Ta3NbPt4Si4 (space group Pm) was studied in OFR2 (remark: doubtful: it includes the strain energy of another functional's geometry), where its energy relative to the composition-weighted average of NbPtSi and TaPtSi in their Pnma forms equals -1.292 meV/atom.